Computed values

## aqueous [CeCl2(OH)(H2O)4]⁺, pentagonal bipyramidal, singlet
B3LYP-D4/C-PCM with no outer waters results
d_min(Ce–Cl): 2.649 Å
maximum Ce–Cl bond length: 2.669 Å
length of the Ce–O(H) bond: 2.057 Å
shortest Ce–O(water) distance: 2.484 Å
length of the longest cerium–water bond: 2.520 Å

## zircon (ZrSiO₄), Moᵢ defect, each chemical potential set to the energy per atom of the pure element
r2SCAN with HSE06 band edges results
remark: a lower state may be missing; not checked against measurements
defect formation energy at mid-gap: 4.69 eV
most stable charge state with the Fermi level at midgap: 2 e

## gallium zinc oxide (amorphous, 1 Ga per 1 Zn), Zn atom (bonded to 4 O; 3.74 Å from the defect) at interstitial H (charge -1; as a hydroxyl; nearest metals Zn at 2.4 Å, Zn at 2.5 Å, Ga at 2.6 Å, Ga at 2.8 Å and Zn at 3.0 Å)
DFT-r2SCAN results
remark: such values missed their lab check; a learned potential made the glass; metals trap two of the electrons; includes a lasting rearrangement of the glass
nuclear quadrupole coupling constant C_Q of ⁶⁷Zn: 16.7 MHz
quadrupolar asymmetry parameter η_Q: 0.20

## (0001)-oriented α-quartz SiO₂ with 2 Cl in place of each of 2.8 O atoms per nm² of its originally bare, siloxane-bridged surface, 1.44 nm² surface cell
rev-vdW-DF2//r2SCAN+rVV10 results
remark: a rebuilt layer, which a real surface needn't reach
shift of the vacuum level from the unmodified surface, relative to the potential deep in the slab: -0.02 eV

## aqueous conversion of [Ce(C3H2O4)2(H2O)4] (square antiprismatic, singlet, ligand bound by 4 carboxyl O) to [Ce(C3H2O4)2(H2O)5] (tricapped trigonal prismatic, singlet, ligand bound by 4 carboxyl O), balanced by liquid water; ligand, in any protonation state: malonate
ωB97M-V/SMD//B3LYP-D4 with no outer waters results
remark: not checked against measurements
standard Gibbs energy difference (products − reactants) at 25 °C: 14.8 kJ/mol

## gaseous SiH(OH), name: hydrido(hydroxo)silicon
G0W0@ωB97X-D3(BJ)//ωB97X-D3(BJ) results
binding energy of occupied level 1, counted from the highest, with levels of like energy grouped: 9.2 eV
binding energy of occupied level 2, counted from the highest, with levels of like energy grouped: 13.2 eV
binding energy of occupied level 3, counted from the highest, with levels of like energy grouped: 13.8 eV
binding energy of occupied level 4, counted from the highest, with levels of like energy grouped: 15.1 eV
binding energy of occupied level 5, counted from the highest, with levels of like energy grouped: 19.0 eV

## H_fcc/Ru(0001) at θ_H = 1, C atom (in a molecule with no bond to the surface; bonded to 3 H and Al; one of 2 alike) of intact adsorbed AlMe2(OiPr), adsorption density 0.99 nm⁻²
RPBE ΔSCF on r2SCAN+rVV10 geometries results
remark: not checked against measurements; at best metastable, as a reacted form is lower
ΔBE (C 1s, adsorbate-free surface WF added) vs. C bonded to 3 H and Al in the gas-phase DMAI monomer, AlMe2(OiPr): -1.70 eV

## wurtzite AlN in P63mc, interstitial N next to interstitial N, charge -1, C1 symmetry, local vibrational mode: the 3rd highest of 3 found about its light atoms
RPBE at r2SCAN's lattice results
remark: the defect has a further local mode, which wasn't calculated
ν_harm: 967 cm-1

## non-crystalline In–Ga–Zn oxide with [In]:[Ga]:[Zn] = 1:3:6, Zn atom (bonded to 5 O; 3.51 Å from the defect) at an O vacancy (charge +2; the missing O was bonded to 1 Ga and 2 Zn; nearest metals Zn at 2.3 Å, Zn at 2.4 Å, Ga at 2.5 Å, Zn at 2.9 Å and Ga at 3.0 Å)
DFT-r2SCAN results
remark: such values missed their lab check; a learned potential made the glass
nuclear quadrupole coupling constant C_Q of ⁶⁷Zn: -23.6 MHz
quadrupolar asymmetry parameter η_Q: 0.75

## beta-Si3N4 in P63/m, Re on Si's site, charge +1, spin 1, about Cs symmetry, nucleus: Si with 4 N at 1.71 to 1.76 Å, 2.93 Å from the atom with the most spin
PBEsol on HSE06 geometries results
spin density integrated over the atom's Voronoi cell: 0.013 electrons

## indium gallium oxide (amorphous, 1 In per 5 Ga), In atom (bonded to 5 O; 3.42 Å from the defect) at interstitial H (charge -1; as a hydroxyl; nearest metals Ga at 2.2 Å, In at 2.6 Å, Ga at 2.8 Å, Ga at 2.8 Å and Ga at 3.1 Å)
HSE06 on r2SCAN geometries results
remark: such values missed their lab check, which had only other elements; a learned potential made the glass; metals trap two of the electrons, and in HSE06 such forms are almost never as stable as charge +1; includes a lasting rearrangement of the glass
¹¹⁵In quadrupolar coupling constant C_Q: -317 MHz

## bare C54-TiSi2(001), surface Si atom (bonded to 2 Si and 4 Ti, and to Si of the adsorbate; 0.1 Å above the adsorbate-free surface's top heavy atom; one of 2 alike) beside intact adsorbed SiH3, coverage 0.64 per nm²
RPBE ΔSCF on r2SCAN+rVV10 geometries results
remark: its lab check passed, but had no case like this; the thin slab distorts; the surface is metastable, as it has a lower form
binding energy of the Si 2p3/2 photoemission line (zero at the Fermi level, calibrated using one measured line): 99.27 eV
Si 2p3/2 CLS relative to the substrate component: 0.19 eV